layered hexagonal (held flat) AlN with Y on 33.3% of the cation sites, clamped to the wurtzite phase's (0001) plane at +1% biaxial strain, one quasi-random Al32Y16N48 cell by PBEsol (remark: not checked against measurements) => energy relative to the wz film 244.8 meV per formula unit
a-InZnO (In:Zn = 1:2), In atom (with a share of the trapped electrons; neighbours O at 2.11, 2.16 and 2.39 Å; nearest metal In at 3.10 Å; 3.88 Å from the defect) at an O vacancy holding one H (charge -1; as H on metal; the missing O was bonded to 2 In and 2 Zn; nearest metals Zn at 1.9 Å, In at 2.1 Å, Zn at 2.4 Å, In at 2.5 Å and Zn at 2.9 Å) by HSE06 on r2SCAN geometries (remark: such values missed their lab check, which had only other elements; a learned potential made the glass; it may ionize in a larger cell; metals trap two of the electrons, and in HSE06 such forms are almost never as stable as charge +1; includes a lasting rearrangement of the glass) => ¹¹⁵In quadrupole coupling C_Q (eQV_zz/h) 339 MHz, quadrupolar asymmetry parameter η$_Q$ 0.65
amorphous SiO$_2$ with a surface OH density of 4.1 nm⁻², band of the Si-O stretch of O bonded to Hf and Si (the higher in wavenumber of 2 such; one mode per cell) at the reacting site after the step (O)2Hf(NEtMe)2* + H2O → (O)2Hf(NEtMe)(OH)* + HNEtMe (earlier: Hf(NEtMe)4 binds at O-H and loses NEtMe as HNEtMe, then the grafted group loses NEtMe as HNEtMe to another O-H), cell area 1.5 nm² by PBEsol (remark: not checked against measurements; one small patch, and a learned potential made the glass; the product may have lower forms; rough, from few k-points) => in-plane infrared intensity I$_x$ + I$_y$ per cell 120 km/mol
atomic O adsorbed on the Al-terminated (110) surface of D0₂₃ ZrAl$_3$, surface cell area 1.47 nm² by RPBE//rev-vdW-DF2 (remark: not checked against measurements) => mean reaction energy per adsorbate for forming the adlayer from O$_2$(g), at 0.7 nm⁻² -3.78 eV
protolytic elimination of HF from WOCl$_3$F + HCl to form WOCl$_4$ in the gas phase by transition-state theory with Eckart tunneling on r2SCAN-D4//ωB97X-D3(BJ) (remark: the same calculation in ωB97M-V missed its lab check on rates) => log10(k$_∞$/cm³ molecule⁻¹ s⁻¹) at 100 °C -19.6, log10(k$_∞$/cm³ molecule⁻¹ s⁻¹) at 200 °C -18.4, log10(k$_∞$/cm³ molecule⁻¹ s⁻¹) at 300 °C -17.6, log10(k$_∞$/cm³ molecule⁻¹ s⁻¹) at 400 °C -16.9
zinc-blende GaP, copper incorporated on the gallium sublattice, charge 0, spin 1, about C3v symmetry, nucleus: P with 1 Cu at 2.27 Å and 3 Ga at 2.34 Å, 2.27 Å from the atom with the most spin by HSE06 (remark: sensitive to the k-mesh; rough, as it's sensitive to the k-mesh; the isotropic part lacks core polarization) => isotropic ³¹P hyperfine coupling constant -9.08 MHz, axial hyperfine parameter b of phosphorus-31 (with A∥ = a + 2b) -4.93 MHz
initially bare TiN(100), then modified (N replaced by 2 O: 1.4 per nm²), recoil ejection of TiO from the surface, kick along the outward normal to the group TiO as a whole with ligands that it shared with its neighbours, which has 4 Ti-N and 4 O-Ti bonds to the surface and whose Ti lies 2.24 Å below the highest atom, 0.71 nm² cell at 0 K, one trajectory after a recoil of 12.45 eV by r2SCAN molecular dynamics => max. TiO restoring force 5.86 eV/Å, Δz of TiO at F$_{max}$ 1.37 angstrom, ejection angle from the surface normal as the TiO clears the surface 11 °, in-plane centre-of-mass kinetic energy of the TiO group as it comes free 0.01 eV, ro-vibrational KE of TiO upon detachment from the surface 0.31 eV, kinetic energy E$_k$ of the slab as the TiO comes free of the surface 1.43 eV
otherwise Cl-covered Si(001)-2×1, reaction F* + H* → HF(g) (recombinative desorption) at the two atoms of one dimer (Si-F and Ge-H), 2.36 nm² cell by r2SCAN+rVV10 => TS bond length of the new F-H bond 1.08 angstrom, TS bond length of the scissile Ge-H bond 2.05 angstrom, TS bond length of the scissile Si-F bond 1.90 angstrom, lower bound on the magnitude of the TS imaginary frequency 416 cm⁻¹
gaseous GeCl(OH)3, name: chlorotrihydroxygermane by G0W0@ωB97X-D3(BJ)//ωB97X-D3(BJ) (remark: not checked against measurements) => binding energy of occupied level 9, counted from the highest, with levels of like energy grouped 25.4 eV, binding energy of occupied level 10, counted from the highest, with levels of like energy grouped 31.5 eV, binding energy of occupied level 11, counted from the highest, with levels of like energy grouped 32.2 eV
the gas-phase dissociation BCl2(NC4H8)⁻ → BCl2⁻ + NC4H8, ligand: pyrrolidino by ωB97M-V//ωB97X-D3(BJ) (remark: not checked against measurements; the ion is at best metastable; a dipole-bound anion wouldn't show in this basis) => 0 K dissociation energy 3.32 eV
WC in P$\bar{6}$m2, No. 187, WC structure, under uniaxial compressive stress along [2$\bar{1}$$\bar{1}$0] by r2SCAN (remark: the structure may change to another form before the highest stress; past the first instability in r2SCAN) => bond distance r_W–C (bond stretched most by the load, compressive strain 22%) 2.182 angstrom, bond distance r_W–C (bond stretched most by the load, compressive strain 23%) 2.205 angstrom, bond distance r_W–C (bond stretched most by the load, compressive strain 24%) 2.228 angstrom, bond distance r_W–C (bond stretched most by the load, compressive strain 26%) 2.254 angstrom, bond distance r_W–C (bond stretched most by the load, compressive strain 28%) 2.269 angstrom, bond distance r_W–C (bond stretched most by the load, compressive strain 30%) 2.304 angstrom
the reaction H2* + Br* → HBr* + H* on Si/Ti-terminated C54-TiSi2(131) (axes a < b < c) by harmonic transition-state theory on r2SCAN+rVV10//rev-vdW-DF2 (remark: the same calculation in rev-vdW-DF2 missed its lab check on barriers; DFT didn't follow the whole path) => log10(k$_f$/s⁻¹) at 200 °C, per site at unit coverages -5.3, log10(k$_f$/s⁻¹) at 300 °C, per site at unit coverages -2.2, log10(k$_f$/s⁻¹) at 400 °C, per site at unit coverages 0.0, base-10 logarithm of the per-site reverse rate constant in s⁻¹ at 300 °C and unit coverages 12.1
β-Si$_3$N$_4$(0001) surface with 6.0 OH/nm² and 6.0 NH/nm², one impact of a neutral 25 eV Ar atom, along the surface normal, aiming point 0.1 Å from the uppermost Si atom, trajectory missing O 1.2 Å above the top by 0.96 Å and H 1.1 Å above the top by 1.84 Å, 0 K slab by r2SCAN molecular dynamics (remark: not checked against measurements; one trajectory, not a mean) => number of target bonds broken and not re-formed 0.00
tausonite (TiSrO$_3$), phosphorus incorporated on the oxygen sublattice by r2SCAN with HSE06 band edges (remark: a charge may not be stable; a further charge may be stable; this method missed its lab check) => highest stable charge q 7 e
clean GaN(10$\bar{1}$0) surface, C atom (bonded to H and 2 C, and to Ga of the surface) of intact adsorbed acetylacetone (enol), 1.01 nm⁻² coverage by r2SCAN on r2SCAN+rVV10 geometries (remark: at best metastable, as a reacted form is lower) => ground-state q$_{Bader}$(C) -0.28 e, final-state Bader charge of C, including the core-hole charge -1.21 e, adsorbate's uptake of Bader electrons in response to core ionisation (overstates the charge transfer) 0.37
the gas-phase protolysis BBrI2 + HI → BI3 + HBr by transition-state theory with Eckart tunneling on PBE0-D3(BJ)//ωB97X-D3(BJ) (remark: the same calculation in ωB97M-V missed its lab check on rates) => log10(k$_∞$/cm³ molecule⁻¹ s⁻¹) at 100 °C -23.4, log10(k$_∞$/cm³ molecule⁻¹ s⁻¹) at 200 °C -21.3, log10(k$_∞$/cm³ molecule⁻¹ s⁻¹) at 300 °C -20.0, log10(k$_∞$/cm³ molecule⁻¹ s⁻¹) at 400 °C -19.0